PBEsol run on τ-boride Co20Al3B6, O_{B}, substituted fraction x = 1/6 finished: energy of substitution = 1.28 eV
MACE-MPA-0 (machine-learned potential) run on Co2AlSi2 (P-3m1, trigonal), Zn_{Co}, substituted fraction x = 1/12 finished: energy of substitution = 2.10 eV
PBEsol run on BaMnRhP2 (I-4m2, tetragonal), Co_{Mn}, substituted fraction x = 1/5 finished: energy of substitution = -0.23 eV
PBEsol run on Y6P3TeSe2 (P-1, triclinic), As_{P} (site 2 of 2), substituted fraction x = 1/9 finished: energy of substitution = 0.29 eV
GAM run on Nb2Cr3Co (R-3m, rhombohedral), Ni_{Co}, substituted fraction x = 1/4 (remark: doubtful: it includes the strain energy of another functional's geometry) finished: energy of substitution = -0.19 eV
r2SCAN run on HPb2PF10 (P-1), Ge substituting for Pb, 1 in 4 (remark: doubtful: it includes the strain energy of another functional's geometry) finished: energy of substitution = 1.49 eV
rev-vdW-DF2 run on PtPd2Ge4 (R-3m, rhombohedral), Au_{Pt}, substituted fraction x = 1/4 (remark: doubtful: it includes the strain energy of another functional's geometry) finished: energy of substitution = 0.88 eV
PET-OMat-S (machine-learned potential) run on La5P4S (C2/m, monoclinic), Se_{P} (site 1 of 2), substituted fraction x = 1/12 finished: energy of substitution = -1.06 eV
MS1 run on NaCl-type SnSe, W_{Sn}, substituted fraction x = 1/16 (remark: doubtful: it includes the strain energy of another functional's geometry) finished: energy of substitution = 3.55 eV
PBEsol run on ZrSi2O6 (C2/c, monoclinic), As_{O} (site 3 of 3), substituted fraction x = 1/24 finished: energy of substitution = 6.83 eV
r2SCAN+D3(BJ) run on YSc7N8 (Pmmm, orthorhombic), Ti_{Sc} (site 3 of 4), substituted fraction x = 1/14 finished: energy of substitution = 0.60 eV
HSE06 run on K2NaInAs2 (C2/c, monoclinic), Ge_{As}, substituted fraction x = 1/8 finished: energy of substitution = 1.78 eV
r2SCAN run on melanothallite (Cu2OCl2), N_{O}, substituted fraction x = 1/6 finished: energy of substitution = 2.83 eV
HSE06 run on Ag5ZnSb (P4/mmm, tetragonal), Ni_{Zn}, substituted fraction x = 1/4 finished: energy of substitution = 1.20 eV
HSE06 run on Ge2Si (C222_1, orthorhombic), P_{Ge} (site 2 of 3), substituted fraction x = 1/32 (remark: doubtful: it includes the strain energy of another functional's geometry) finished: energy of substitution = 0.54 eV
PET-MAD-S 1.6 (machine-learned potential) run on MoP (P3m1, trigonal), W_{Mo}, substituted fraction x = 1/18 finished: energy of substitution = 0.59 eV